DFT results

bare Cu(100), surface Cu atom (bonded to 8 Cu, and to F of the adsorbate; 0.1 Å above the adsorbate-free surface's top heavy atom; one of 4 alike) beside reacted XeF2 (split into Xe (on Cu) and 2 × F (on Cu)), coverage 0.99 per nm² by PBEsol ΔSCF on r2SCAN+rVV10 geometries (remark: its lab check passed, but had no case like this; other products may be lower) -> Cu 2p3/2 binding energy (referenced to the Fermi level, calibrated to one measured line) 932.18 eV, ΔE_B(Cu 2p3/2) relative to the substrate line -0.63 eV